Within r2SCAN, Na3Ce2ScS6 (C2/m) is found to have a minimum Sc–S interatomic distance of 2.64 angstrom, a minimum Ce–S interatomic distance of 2.84 angstrom and a minimum Na–S interatomic distance of 2.88 angstrom.